DFT results

Task: estimate the optB88-vdW result for an isolated sheet of WS2 (tungsten(IV) sulfide) (two layers, turned 180°, S over W).
Answer: ionization potential 5.53 eV